Computed values

MACE-MPA-0 (machine-learned potential) predicts that monoclinic Mg3S2Se [Cm] has a volume per atom of 24.5 Å^3/atom.
DFT-PBE gives monoclinic GeSiO4 [P2_1/c] (+1.2% (010) biaxial strain) a hole effective mass (harmonic mean over directions) of 1.376 mₑ, an energy relative to the unstrained structure of 3.558 meV per atom and a mean in-plane stress σ∥ (positive = tensile) of 5.440 GPa.